Simulation summary

When the reaction [C2F3O2]* + Hf(NMe2)4 → NMe2* + [C2F3O2]Hf(NMe2)3* (Hf(NMe2)4 = tetrakis(dimethylamido)hafnium) at a full inhibitor layer of CF3COOH (bound by CF3COOH → C2O2F3* + ½ H2; 6.1 per nm²) on clean (111) facet of Cu (1.48 nm² supercell) is calculated with optB88-vdW//r2SCAN+rVV10 (remark: not checked against measurements; a lower path may exist; from a constrained structure, not a true saddle), the transition-state energy referenced to the reactants at infinite separation is 3.79 eV.

We ran r2SCAN+rVV10 on the reaction O-H* + Ru(dmbd)(CO)3 → O-Ru(CO)3(dmbd·H)* (Ru(dmbd)(CO)3 = tricarbonyl(2,3-dimethylbutadiene)ruthenium) at a full inhibitor layer of bis(dimethylamino)dimethylsilane (bound by SiMe2(NMe2)2 + H* → SiC4H12N* + C2H7N; 2.1 per nm²) on amorphous SiO2 film surface with an areal OH density of 4.1/nm² (1.45 nm² supercell) (remark: not checked against measurements; one patch of a glass that a learned potential made; the slab has a lower form) and found that its transition-state energy referenced to the reactants at infinite separation is 1.95 eV, its activation barrier from the adsorbed state is 2.68 eV and its ΔE, separated reactants → adsorbed products is 0.50 eV.